Computed values

We ran PBEsol ΔSCF on r²SCAN+rVV10 geometries on a C atom (in C3H9Si; bonded to 3 H and Si; one of 3 alike) of the adsorbed product of the step O-H* + SiMe3(NMe2) → O-SiMe3* + HNMe2 on hydroxylated m-ZrO$_{2}$($\bar{1}$11) at a bridging OH coverage of 4.5 nm⁻² (0.75 nm⁻² coverage) (remark: its lab check passed, but had no case like this; the product may have lower forms) and found that its core-level C 1s binding energy (from the vacuum level of the adsorbate-free surface, calibrated to one measured line) is 288.92 eV. We ran LDA on Sc-doped wurtzite AlN with Sc on 27.1% of cation sites (film orientation (0001), +1% biaxial strain, single quasi-random Al$_{35}$Sc$_{13}$N$_{48}$ supercell, mono-domain) (remark: not checked against measurements) and found that its elastic constant C11 is 314 GPa, its elastic constant C12 is 149 GPa, its elastic constant C13 is 137 GPa, its elastic constant C33 is 194 GPa and its elastic constant C44 is 109 GPa.